Pm-3m Ti3AlN(111) on P63/m Ba4Ta2O9(0001) by r2SCAN+rVV10 → shortest interatomic distance across the interface 3.34 Å, interface dipole (ID) 1.21 eV
NbPd3(001)/ZnAl2Se4(100) by r2SCAN+rVV10 → shortest interatomic distance across the interface 2.45 Å, interface dipole (ID) -0.68 eV